tetragonal ZnHg₄Se₂Te₃ [I4̄m2, No. 119], -0.5% biaxial strain in the (001) plane by PBEsol → energy relative to the unstrained cell 0.227 meV/atom, mean in-plane stress, positive in tension -0.221 GPa
hexagonal ZnAuSb [P6₃mc, No. 186], +3% biaxial strain in the (0001) plane by PBEsol (remark: doubtful) → energy relative to the unstrained cell 4.190 meV/atom
scheelite-type YVO4 [I41/a], -2.4% biaxial strain in the (100) plane by PBEsol → energy relative to the unstrained cell 9.586 meV/atom, mean in-plane stress, positive in tension -5.237 GPa
rhombohedral AgGaS₂ [R3̄m, No. 166], +1.5% shear strain between [11-20] and [1-100] by r2SCAN+rVV10 → energy relative to the unstrained cell 0.516 meV/atom, shear stress 0.549 GPa